DFT results

Calculations on a vanadium dopant on a Ti site in ordered Hf0.25Zr0.5Ti0.25S2 [P3m1] (substitution level 1/4) with r2SCAN+D3(BJ) yield a net spin magnetisation per cell of 1 μB and a maximum site-projected spin moment of 1.205 μB.
With DFT-PBEsol, we obtain for a neutral In vacancy (site 2 of 3) in Sc2In3Ga3N8 [Cm] (32-atom cell) a net spin magnetisation per cell of 3 μB and a maximum site-projected spin moment of 0.619 μB.
With DFT-PBEsol, we obtain for a Pd dopant on a Cd site in zinc-blende CdTe (substitution level 1/16) (remark: doubtful) a net spin magnetisation per cell of 0.226 μB and a maximum site-projected spin moment of 0.060 μB.
With DFT (r2SCAN), we obtain for a neutral B vacancy defect in Mg3BN3 [P4/mmm] (56-atom host supercell) (remark: doubtful) a net spin magnetisation per cell of 3 μB.
Calculations on a neutral Yb vacancy defect in Yb2RuH6 [Fm-3m] (36-atom host supercell) with SCAN+rVV10 (remark: 4f levels left out; 4f moments left out) yield a net spin magnetisation per cell of 2 μB and a maximum site-projected spin moment of 0.439 μB.
With DFT (r2SCAN), we obtain for Al substituting for Sn in SrLa2SnO6 [P21/c] (1 in 4) a net spin magnetisation per cell of 1 μB and a maximum site-projected spin moment of 0.284 μB.
With r2SCAN+D3(BJ), we obtain for Na substituting for Mg in geikielite (MgTiO3) [R-3] (1 in 8) a net spin magnetisation per cell of 1 μB and a maximum site-projected spin moment of 0.108 μB.
Calculations on a neutral O vacancy defect (6-fold site) in Na2TlFeO4 [P2/m] (32-atom host supercell) with r2SCAN+rVV10 yield a net spin magnetisation per cell of 0.000 μB and a maximum site-projected spin moment of 3.983 μB.